Simulation summary

ligand redistribution In(CH3)3(g) + SiCl(CH3)3(g) → In(CH3)2Cl(g) + Si(CH3)4(g) by ωB97X-D3(BJ) → molar activation entropy from infinitely separated reactants along the singlet reaction path at 1 bar and 298 K -198.3 J/(mol K), zero-point energy correction to the activation enthalpy from separated reactants (singlet pathway) 9.0 kJ/mol
WCl4 + GeH3Cl abstraction channel of the gas-phase WCl5 + GeH3 reaction by r²SCAN-D4//ωB97X-D3(BJ) (remark: the same calculation in ωB97M-V missed its lab check on transition metals' reaction enthalpies; strong spin-orbit coupling is left out) → enthalpy of reaction at 298 K -130.2 kJ/mol
SiH3CH3* → SiH2CH3* + H* on Si-terminated C54-TiSi2(111) with preadsorbed CH3 at 10.3 nm⁻², 1.36 nm² of surface per periodic cell by harmonic transition-state theory on rev-vdW-DF2 (remark: this method missed its lab check on clean surfaces' barriers; the layer has a lower arrangement that the search missed; the barrier may be too high, as the path starts above the reactants' lowest state; the surface itself rearranges; counts from the reactant's rearranged layer; may include a further rebuilding of the surface) → common logarithm of the reaction probability per surface collision from the gas phase at 300 °C, layer blocking not included -22.0
ordered Hf0.5Zr0.5O2 [P-1, No. 2], cobalt substitutional on hafnium, ordered alloy by HSE06 (remark: a further charge may be stable; this method missed its lab check) → minimum stable charge state -2 e
zincblende gallium arsenide [F-43m, No. 216], nitrogen–zinc defect pair (N_As–Zn_Ga), charge -1, atom: Zn with 1 N at 2.12 Å and 3 As at 2.51 Å, part of the defect by PBEsol ΔSCF on r²SCAN geometries (remark: such values missed their lab check, which had only other elements; one k-point can split like atoms by about 0.3 eV) → Zn 2p binding energy minus that of zinc substituting for gallium in charge state -1 0.14 eV
β-Si3N4(0001) with surface densities of 6.0 nm⁻² for NH2 and 6.0 nm⁻² for NH, band of the rock of NH2 bonded to Si (mixed with the Si-N stretch of NH2 bonded to Si; the higher in wavenumber of 2 such; 4 modes per cell) at the reacting site after the step N-MoF5* + NH3 → N-MoF4(NH2)* + HF (earlier: MoF6 binds at N-H and loses F as HF; one surface proton had also moved), cell covering 1.5 square nanometres by r²SCAN+rVV10 (remark: such values missed their lab check in r2SCAN+rVV10; the product may have lower forms; less sure, as it couples to atoms that were held) → harmonic vibrational frequency of the band's lowest mode 865 cm⁻¹, maximum harmonic wavenumber among the band's modes 925 cm⁻¹, harmonic vibrational frequency for an electric field normal to the surface 901 cm⁻¹, harmonic frequency ω as probed by a surface-parallel IR field 891 cm⁻¹
gas-phase protonolysis TS for B(CH3)3 + CH3SH → B(CH3)2(SCH3) + CH4, along the singlet reaction coordinate by ωB97X-D3(BJ) → d(H–C) of the forming bond 1.43 Å, forming-bond H-C Mayer BO 0.32
reaction Al(C2H5)3* → Al(C2H5)2* + C2H5* on Al/Ni-terminated NiAl(110) precovered with 3.0 (EtCp) per nm², 1.64 nm² of surface per periodic cell by harmonic transition-state theory on optB88-vdW//rev-vdW-DF2 (remark: the same calculation in rev-vdW-DF2 missed its lab check on clean surfaces' barriers; may be too fast, as any rise to the separated fragments isn't counted) → common logarithm of the reaction probability per surface collision from the gas phase at 300 °C, layer blocking not included -8.6
initially bare Si-Co-Si-trilayer-terminated CoSi2(111) after adsorption of 0.9 Br per nm², reaction HBr(g) → Br(surface) + 1/2 H2(g), simulation cell with a 1.10 nm² cross-section parallel to the surface by rev-vdW-DF2//r²SCAN+rVV10 (remark: not checked against measurements) → mean energy of reaction for building up this coverage from zero -1.18 eV
cubic Sc2O3 [Ia-3], interstitial Ga, in the lowest form on its migration path by r2SCAN (remark: not checked against measurements) → lowest principal value of the elastic dipole tensor for q = +3, EF = E_VBM (positive = expansive) 8.9 eV, elastic dipole tensor, middle principal component, q = +3, EF at VBM, positive if the defect expands the lattice 8.9 eV, highest principal component of the elastic dipole tensor, P_max (charge state +3, Fermi level at the valence band maximum, positive for expansion of the host) 11.9 eV
baddeleyite-type hafnium oxide, sulfur–titanium defect pair (S_O–Ti_Hf), charge 0, on the O site with 4 Hf at 2.14 to 2.25 Å, atom: Ti with 5 O at 1.82 to 2.48 Å and 1 S at 2.29 Å, part of the defect by PBEsol ΔSCF on r²SCAN geometries (remark: such values missed their lab check, which had only other elements) → Ti 2p binding energy minus that of titanium substituting for hafnium in charge state 0 -0.68 eV
interstitial Ga in amorphous La2Si2O7, q = +3, EF = Eg/2 above the VBM, average of the lowest-energy sites of all cells by PBEsol on r²SCAN geometries (remark: not checked against measurements; a learned potential made the glass) → E_sol vs. bulk Ga -0.42 eV, solution energy (atomic Ga reference) -3.49 eV
the first transition state in the aqueous cleavage of the Al-P bond of AlCl2(H2O)-PH2 (a cluster model of AlP) by acid hydrolysis with H3O⁺, 3 further explicit waters, etchant at 1 mol/L, hydrolysis; at this point: H transfer by B3LYP-D4/C-PCM → Al–P_LG distance (LG: leaving group) 2.370 Å, magnitude of the unstable-mode frequency 1107 cm⁻¹
non-crystalline In-Zn oxide of metal composition In:Zn = 1:5, O atom (bonded to 1 In and 3 Zn; 3.81 Å from the defect) at interstitial H (charge +1; as a hydroxyl; nearest metals In at 2.5 Å, Zn at 2.5 Å, Zn at 2.6 Å, Zn at 2.8 Å and Zn at 2.8 Å) by LAK on r²SCAN geometries (remark: such values missed their lab check; a learned potential made the glass; includes a lasting rearrangement of the glass) → ¹⁷O NMR quadrupolar coupling parameter C_Q 1.88 MHz
zincblende zinc selenide [F-43m, No. 216], gallium substitutional on zinc, +1 charge state, 1 × 10²⁰ defects per cm³, excluding phonon scattering by free carriers by r²SCAN + T-matrix and Boltzmann transport (remark: this method missed its lab check on dopants that give free carriers) → κ_lat at 300 K with the defects modeled as pure mass disorder 18.2 W/m·K
reaction Ir(cod)(Cp)* → Ir(cyclo[CCHCHCHCH])(cod)* + H* on Ir(211) precovered with 5.5 H per nm², 1.82 nm² cell, cod: 1,5-cyclooctadiene by rev-vdW-DF2 (remark: this method missed its lab check on clean surfaces' barriers; the barrier may be far too high, as the path may not begin at the reactant's lowest pose; the clean surface's value is doubtful) → coverage-induced shift of the transition-state energy from its clean-surface value, both relative to the gas phase 0.94 eV